FePt3Ni3 (R3m) by PET-OMat-S (machine-learned potential) -> elastic constant C44 64.33 GPa, Poisson's ratio (Hill average) 0.327, longitudinal speed of sound in a polycrystal 4.663 km/s, transverse speed of sound in a polycrystal 2.364 km/s, elastic Debye temperature 332.7 K